First-principles data

## germanium on the indium site near the interface of a-HfO₂ on a-In₂O₃, a-In₂O₃ side of interface 1, d = 3.1 Å
TASK results
remark: one site in one model; a metastable level in HSE06; the glass itself may hold the carrier; includes a wider rearrangement of the stack; the same calculation in HSE06 missed its lab check
thermodynamic charge-state transition energy (+3/+2) measured from the valence band top of amorphous In₂O₃: 0.94 eV
thermodynamic charge-state transition energy (+2/+1) measured from the valence band top of amorphous In₂O₃: 0.12 eV